Calculated properties

compound  symmetry  theory  result
strontium dichromate  P42/nmc  r2SCAN shifted to the HSE06 gap  refractive index extrapolated to infinite wavelength 2.05; optical dielectric constant 4.21; n at 589 nm 2.14; zero-frequency electronic birefringence Δn(0) 0.027; Δn(589 nm) 0.043; νd 16
InS2Sb  R-3m  r2SCAN+rVV10  ⟨V_Bader⟩(In) 14.4 Å3; ⟨V_Bader⟩(Sb) 32.5 Å3; ⟨V_Bader⟩(S) 25.7 Å3
LaYIr2P2O2  P4mm  DFT-r2SCAN  La 5d partial density of states at the Fermi level per eV per La atom 0.16; La 4f partial density of states at the Fermi level per eV per La atom 0.068; Y 4d partial density of states at the Fermi level per eV per Y atom 0.12; Ir 5d partial density of states at the Fermi level per eV per Ir atom 0.29; P 3p partial density of states at the Fermi level per eV per P atom 0.30; O 2p partial density of states at the Fermi level per eV per O atom 0.032
H6Li4Os  R-3c  r2SCAN with spin–orbit coupling  spin splitting of the valence band 0.00 meV; valence-band spin-splitting coefficient α 0.00 eV Å; conduction-band spin splitting 0.00 meV; spin-splitting parameter α of the conduction band 0.00 eV Å
CaHgPbSr  F-43m  DFT-r2SCAN  energy above the convex hull 8 meV atom⁻¹; E_coh per atom 2.50 eV per atom; density 7.20 g/cm3; spin-orbit-corrected formation energy per atom -0.739 eV per atom
BaRh9Y2  R-3m  DFT-r2SCAN  volume-normalised absorption cross-section of a small spherical particle in water over 400–700 nm 13 μm²/μm³; volume-normalised absorption cross-section of a small spherical particle in water over 700–1350 nm 3.3 μm²/μm³
AgCrPd4  Pmmm  DFT-r2SCAN  highest spin moment in any atom-centred sphere 3.30 Bohr magnetons
Ag2SrZn3  P6/mmm  DFT-r2SCAN  B0 68 GPa